First-principles data

Q: What does DFT-r2SCAN give for Ra2PuAmO6 [Fm-3m]?
A: The electron DOS effective mass is 5.1 m_e, the conduction-band effective DOS at room temperature is 2.9e+20 cm^-3, the splitting between the lowest CB and the next like-spin CB is 0.16 eV, the hole mass is 1.6 m_e, the hole DOS mass mdh is 8.3 m_e and the NV (300 K) is 6e+20 cm^-3.

Q: What does DFT-r2SCAN give for Sr(AsF3)(AsF6)2 [P212121]?
A: The electron DOS effective mass is 4.5 m_e, the conduction-band effective DOS at room temperature is 2.4e+20 cm^-3, the energy difference between the first and second conduction bands is 0.00 eV, the hole DOS mass mdh is 20 m_e, the NV (300 K) is 2.2e+21 cm^-3 and the splitting of the top two valence bands is 0.00 eV.

Task: estimate the r²SCAN+U result for ZnSnVF6 [P-31c].
Answer: electron DOS effective mass 0.40 m_e, conduction-band effective DOS at room temperature 6.4e+18 cm^-3, splitting between the lowest CB and the next like-spin CB 1.23 eV, energy of the opposite-spin conduction band minimum above the CBM 0.11 eV, hole mass 24 m_e and hole DOS mass mdh 11 m_e

Task: estimate the DFT-r2SCAN result for TlNi2S3 [P-3m1].
Answer: electron DOS effective mass 1.8 m_e, conduction-band effective DOS at room temperature 6e+19 cm^-3, energy difference between the first and second conduction bands 0.22 eV, hole mass 0.49 m_e, hole DOS mass mdh 1.7 m_e and NV (300 K) 5.8e+19 cm^-3